Calculated properties

Ru3Pt2NiAl2 (space group P4/mmm) / vdW-DF3-opt1 / electronic density of states near the Fermi level (within about 0.2 eV): 0.925 states/eV per atom
InGa2TeSe2 (space group P3m1), at 0.5 GPa / HSE06+D3 / theoretical energy gap: 0.9 eV
Mo2V2FeCoGa2 (space group P-4m2), on the lattice of Mo2Mn2FeCoGa2 / BEEF-vdW / net magnetic moment μ: 0.4 Bohr magnetons per atom
magnesium metasilicate post-perovskite / EV93 / electron effective mass: 0.39 m_0
orthorhombic Ge2Si7C (space group Imm2, orthorhombic), shear strain of +1.5% between the [010] and [100] directions / GFN1-xTB (tight binding) (remark: doubtful: the gap is so narrow that the bands may be crossed or inverted) / theoretical energy gap: 0.1 eV
monoclinic InB3P3As (space group Cm, monoclinic) / HSE06 hybrid DFT / theoretical direct gap Eg,dir: 0.892 eV
rhombohedral niobium gallium oxide (NbGaO2) (space group R-3m, rhombohedral) / r2SCAN meta-GGA / mass density: 6.421 g cm⁻³ / average nearest-neighbor distance: 2.128 angstrom / unit-cell edge length a: 2.901 angstrom / unit-cell parameter c: 20.73 angstrom / mean distance between the niobium site and the 6 closest atoms: 2.119 angstrom
monoclinic Ag2ZnSiSSe3 (space group Cm, monoclinic) / DFT (PBEsol) / electron effective mass: 0.10 m_0
NiAs-type zirconium monotelluride / SCAN / formation energy from the elements: -0.9 eV per atom
OsNi6Cu (space group P4/mmm) / PBEsol+DMFT / largest long-lived d-shell local moment in the paramagnetic state: 0.249 μ_B / largest unscreened (instantaneous) d-shell local moment: 1.052 μ_B / mass enhancement m*/m: 1.499
orthorhombic Y4Ga3Sn intermetallic (space group Pmm2, orthorhombic) / r2SCAN meta-GGA / volume: 25 Å³/atom
tetragonal calcium gold gallium germanide (Ca2Au4GaGe3) (space group P-4m2, tetragonal) / DFT (PBEsol) / volume: 20 Å³/atom
CuGeF6 (space group P-3) / DFT (PBEsol) (remark: doubtful) / volume: 13 Å³/atom
monoclinic ordered Hf1.5Zr0.5C (space group Pm, monoclinic), uniaxially strained by -2% along [010] / SevenNet-l3i5 (machine-learned potential) / ΔE vs. the undeformed cell: 3.998 meV atom⁻¹ / uniaxial tensile stress (negative in compression): -3.756 GPa
trigonal AlAsSiS (space group P3m1, trigonal) / rMGGAC / onset energy of strong light absorption (abs. coeff. 10/μm): 3.193 eV / optical reflectance for 589 nm light: 22.52 % / refractive index n (λ = 589 nm): 2.806 / k at 589 nm: 0.000 / refractive index n (λ = 193 nm): 2.125 / k at 193 nm: 1.767
MnRh2Sb (space group I4/mmm) / optB88-vdW / net magnetic moment μ: 1.1 Bohr magnetons per atom
tetragonal Ti5Pd intermetallic (space group P4/mmm, tetragonal), uniaxially strained by +0.8% along [001] / r2SCAN meta-GGA / unit-cell edge length a: 2.910 angstrom / unit-cell parameter c: 11.87 angstrom / mass density: 5.713 g cm⁻³ / average nearest-neighbor distance: 2.823 angstrom / shortest Pd nearest-neighbour distance: 2.777 angstrom / largest Pd–ligand distance in the first coordination shell: 2.910 angstrom
trigonal copper indium aluminum oxide (CuIn2AlO5) (space group P3m1, trigonal) / rev-vdW-DF2 / volume: 12 Å³/atom
CoNi2Pd (space group P4/mmm), -1% biaxial strain in the (001) plane / EAM (force field) / volume: 12 Å³/atom
rhombohedral CaPbC2O6 (space group R-3, rhombohedral) / HSE06+BSE / lowest direct exciton binding energy: 1.573 eV / optical gap (lowest bright exciton): 4.833 eV / onset energy of strong light absorption (abs. coeff. 10/μm): 4.619 eV / optical reflectance for 589 nm light: 10.48 % / refractive index n (λ = 589 nm): 1.958
LaC2 (space group C2/c) / r2SCAN meta-GGA / θD from the mean sound velocity: 344.0 K
tetragonal strontium rhodium manganese nitride (Sr2RhMnN) (space group P4/mmm, tetragonal) / DFT (PBEsol) / softest optical mode frequency at q = 0 (negative if unstable): -27.75 1/cm
tetragonal MnPt6In intermetallic (space group P4/mmm, tetragonal) / SevenNet-0 (machine-learned potential) / polycrystalline shear modulus in the Voigt-Reuss-Hill approximation: 43.06 GPa / VRH Young's modulus: 120.6 GPa / second-order elastic constant C11: 244.1 GPa / second-order elastic constant C12: 189.2 GPa / second-order elastic constant C13: 179.7 GPa / second-order elastic constant C33: 229.6 GPa
trigonal CsLiHg4Bi2 intermetallic (space group P3m1, trigonal) / revTPSS / electronic density of states near the Fermi level (within about 0.2 eV): 0.299 states/eV per atom